Compound  Symmetry  System  Functional  Remark  ΔH_f [eV/atom]
Ga3Al3P4N2  P3m1  -  PET-OMAD-S (machine-learned potential)  -  -0.5
TaNi₂Al₂Ge  I4/mmm, tetragonal  -  HSE06  -  -0.5
NaInO2  R-3m  -  r²SCAN  -  -1.9
ordered In₀.₅Sc₀.₅N  P3̄m1, trigonal  25% unlike-species pairs, P3̄m1 ordering  r²SCAN  -  -1.0
MgMoIr2  P4/mmm  -  r²SCAN  -  -0.4
Ga3AlNP3  R3m  -  LDA  doubtful: it includes the strain energy of another functional's geometry  -0.4
MnGeTe₃  R3̄, rhombohedral  FM state  r2SCAN+rVV10  doubtful: it includes the strain energy of another functional's geometry  -0.2
NiAs-type ZrTe  P63/mmc  -  vdW-DF-cx  -  -0.9